crystal & symmetry & functional & formation energy [eV/atom] \\
\hline
InGa3P3Sb & Pm & r2SCAN & -0.33 \\
Ba2NaAuO4 & P4/mmm & SevenNet-l3i5 (machine-learned potential) & -1.75 \\
TiCr5Ga2 & P-4m2 & HSE06 & 0.61 \\
CdIn$_{2}$GeO$_{6}$ & R$\bar{3}$ & PBEsol & -1.52 \\